Simulation summary

At the r2SCAN level, the G-phase Zr6Co7Al16(3 1 1) surface shows a surface energy of 2.17 J/m2.
At the r2SCAN level, the (0001) surface of LaIr2O6 (lanthanum iridium oxide) (space group P-31m) shows a surface energy of 1.02 J/m2.
At the r2SCAN level, the (1 1 0) surface of MgSn2O5 (magnesium tin oxide) (space group Cmcm) shows a surface energy of 0.90 J/m2.
According to r2SCAN+rVV10, the CdAl4P4Se(2 0 -1) surface (space group Cm) (remark: may be polar) has a surface energy of 1.17 J/m2.